When a neutral Mg vacancy in MgZn2O3 (space group P-3m1) (48-atom cell) is calculated with r²SCAN, the mean outward shift of the defect site's first shell of neighbours is 0.138 Å and the largest shift of a host atom is 0.171 Å. When a (110) film of Ag3Cu (about 8 Å thick ({100} on the underlying cubic axes), with Zn for the outermost Ag) is calculated with GGA-PBEsol, the mean distance to the nearest neighbour is 2.571 Å, the height between the outermost atoms is 5.686 Å and the distance from a replaced site to the nearest atom of the rest of the film is 2.516 Å. When V3CoNi2Si3 (space group P3m1) is calculated with MACE-MPA-0 (machine-learned potential), the elastic constant C44 is 34.59 GPa, the Poisson's ratio (Hill average) is 0.374, the longitudinal speed of sound in a polycrystal is 5.891 km/s, the transverse speed of sound in a polycrystal is 2.643 km/s and the elastic Debye temperature is 370.1 K. When neutral V_Te (site 3 of 5) in Sn2Ge4SeTe5 (space group P1) (24-atom supercell, referenced to the pure elements) is calculated with GGA-PBEsol, the formation energy is 1.83 eV. When Sc_Y (10-fold site) in Pd2Y3 (space group R-3) (1 out of 18) is calculated with GGA-PBEsol, the density of states within about 0.4 eV of the Fermi level is 1.004 states/eV per atom. We ran r²SCAN+SOC on a (10-10)-oriented Al3In2PdY3 surface (space group P-62m) (thickness t = 18.5 Å) and found that its density of states within about 0.2 eV of the Fermi level is 0.475 states/eV per atom. We ran r²SCAN+rVV10+SOC on PdHfSi (space group Pnma) and found that its computed gap between filled and empty levels is 0.000 eV. When 2H-barium nickelate is calculated with DD-RSH-CAM, the computed widest gap near the Fermi level is 4.041 eV and the computed gap between filled and empty levels is 4.041 eV.